Simulation summary

We ran PBEsol on HSE06 geometries on Ga-site Cr in β-gallium(III) oxide [C2/m] (charge +1, spin 1, on the Ga site with 6 O at a mean 2.00 Å, about Cs symmetry, nucleus: Ga with 6 O at 1.93 to 2.10 Å, 3.06 Å from the atom with the most spin, mean of 2 alike) (remark: the isotropic part lacks core polarization) and found that its A<sub>iso</sub>(⁶⁹Ga) is 54.2 MHz and its ⁶⁹Ga anisotropic hyperfine parameter b (A∥ = a + 2b) is 1.61 MHz.

We ran DD-PBE0 on HSE06 geometries on Ga-site Co in hexagonal gallium(III) nitride (charge 0, spin 2, about Cs symmetry, nucleus: Ga with 4 N at 1.94 to 1.96 Å, 3.18 Å from the atom with the most spin, mean of 2 alike) (remark: the isotropic part lacks core polarization) and found that its A<sub>iso</sub>(⁶⁹Ga) is -0.83 MHz and its ⁶⁹Ga anisotropic hyperfine parameter b (A∥ = a + 2b) is 0.99 MHz.

We ran PBEsol on HSE06 geometries on a missing In atom in IGZO [P2/m] (Ga and Zn ordered in rows, charge -2, spin 1/2, on the In site with 6 O at a mean 2.19 Å, about Cs symmetry, nucleus: Ga with 5 O at 1.86 to 2.21 Å, 4.62 Å from the atom with the most spin, mean of 2 alike) (remark: the isotropic part lacks core polarization) and found that its A<sub>iso</sub>(⁶⁹Ga) is -8.89 MHz and its ⁶⁹Ga anisotropic hyperfine parameter b (A∥ = a + 2b) is 0.32 MHz.

We ran DD-PBE0 on HSE06 geometries on a H–vacancy defect pair (H<sub>i</sub>–V<sub>As</sub>) in ZB gallium(III) arsenide (charge -1, spin 1/2, about C1 symmetry, nucleus: Ga with 1 H at 1.58 Å and 3 As at 2.44 to 2.47 Å, 3.92 Å from the atom with the most spin) (remark: this charge is never the stable one; the isotropic part lacks core polarization) and found that its A<sub>iso</sub>(⁶⁹Ga) is 114 MHz and its ⁶⁹Ga anisotropic hyperfine parameter b (A∥ = a + 2b) is 7.18 MHz.

We ran HSE06 on a vacancy of Ga next to a vacancy of P in zinc-blende GaP [F-43m] (charge -3, spin 1/2, about Cs symmetry, nucleus: Ga with 4 P at 2.35 to 2.37 Å, 3.98 Å from the atom with the most spin) (remark: the isotropic part lacks core polarization) and found that its A<sub>iso</sub>(⁶⁹Ga) is 126 MHz and its ⁶⁹Ga anisotropic hyperfine parameter b (A∥ = a + 2b) is 5.56 MHz.